{"compound": "rhodium interstitial in amorphous ZrO₂", "system": "charge state +3, ground-state site in each structural model, averaged over models", "method": "r2SCAN", "remark": "this method missed its lab check; a learned potential made the glass", "d_min(Rh–X), X = any neighbouring atom [Å]": 1.99}
{"compound": "an extra Rh atom in amorphous La2Si2O7", "system": "charge +3, mean over cells' lowest sites", "method": "r2SCAN", "remark": "this method missed its lab check; a learned potential made the glass", "d_min(Rh–X), X = any neighbouring atom [Å]": 1.89}